{"compound": "AlB2-type hafnium diboride", "space_group": "P6/mmm, #191", "system": "start: HSE06", "method": "G₀W₀@HSE06 with spin-orbit coupling", "energy margin of the class assignment at the G0W0 level [eV]": 0.09}